We ran r²SCAN+U on rhombohedral KTl₂UBr₆ in R3 and found that its mean net atomic charge of K from Bader analysis is 0.86 e, its mean net atomic charge of Tl from Bader analysis is 0.72 e, its mean net atomic charge of U from Bader analysis is 2.03 e and its mean net atomic charge of Br from Bader analysis is -0.72 e.
We ran r2SCAN on orthorhombic Y₄Pd₃Sn in Pmm2 and found that its 4d-projected electron count per Y site in the occupied bands is 1.9, its occupied Y 4d band center relative to the Fermi level is -2.14 eV, its 4d-projected electron count per Pd site in the occupied bands is 9.3, its occupied Pd 4d band center relative to the Fermi level is -3.39 eV, its 5s-projected electron count per Sn site in the occupied bands is 1.3 and its occupied Sn 5s band center relative to the Fermi level is -7.75 eV.